Computed values

| crystal | space group | theory | remark | formation energy [eV per atom] |
|---|---|---|---|---|
| SrLa2PbO6 | R-3 | WC | - | -2.63 |
| Sc$_{2}$As$_{2}$STe$_{5}$ | R3m | rVV10 | - | -0.71 |
| AuRhSe$_{2}$ | R$\bar{3}$m | rSCAN | doubtful: it includes the strain energy of another functional's geometry | -0.36 |
| YSc$_{3}$S$_{6}$ | Cm | LDA | doubtful: it includes the strain energy of another functional's geometry | -2.02 |